Calculations on orthorhombic AlNiTiCo [Pmmm] (on the lattice of CoPtNiAl) with PBE yield a total magnetic moment per atom of 0.00 μ_B/atom.